Computed values

| compound | space group | system | theory | remark | result |
|---|---|---|---|---|---|
| C8H10ClN3O | P-1 | under an applied pressure of 1 GPa | PBEsol+D3(BJ) | - | computed band gap 2.73 eV |
| TiNiFe2Ir2Al2 | P-4m2 | - | rSCAN | not the ground state; doubtful: it includes the strain energy of another functional's geometry | formation energy -0.47 eV/atom |